Simulation summary

r2SCAN+rVV10 gives Mn adatom on freestanding pristine 1H-WSe₂ monolayer, biaxially stretched by 6% (at its adsorption site) (remark: the spin state depends on the k-mesh) a Hirshfeld spin population of Mn, N↑ − N↓ of 5.39 Bohr magnetons and a total magnetic moment of 7 Bohr magnetons.